When interstitial H in amorphous InGaZnO4 (168-atom sample no. 8) is calculated with r²SCAN (remark: a learned potential made the glass; not checked against measurements), the mean energy over all O sites, relative to the most stable form found (charge +1) is 0.87 eV and the standard deviation of the energy over all O sites (charge +1) is 0.38 eV.